DFT results

ordered LiAl0.5Ga0.5I4 [I-42m] was studied in PBE+D3(BJ) (remark: doubtful: the cell and its end members may not have kept one structure), where its energy of mixing from LiGaI4 and LiAlI4 in the P-4m2 structure equals -2.900 meV/atom.